Calculated properties

α-cristobalite SiO2(101) with 4.9 single silanols per nm², etch step (*CH2)Si(CH3)3 + HF(g) + H2O(g) → *CH3 + H2O(g) + SiF(CH3)3(g) (HF breaking the last Si-C back bond, with H2O as the proton's relay), 1.63 nm² cell by r2SCAN+rVV10 -> change in outward dipole moment per cell after the reaction step and removal of any gaseous product, relative to the surface before the step -0.01 e Å